Pb<sub>3</sub>Gd<sub>5</sub> (P6<sub>3</sub>/mcm, #193) / r2SCAN / formation energy: -0.7 eV per atom